With RPBE, we obtain for an ordered alloy with Rh on 1 of 16 Mo sites in Mo in Im-3m (neutral Mo15Rh cell of symmetry Pm-3m, in tension along [100], other stresses relaxed) a true tensile stress σ at ε = 12.5% of 21.1 GPa and a true tensile stress σ at ε = 15% of 19.4 GPa.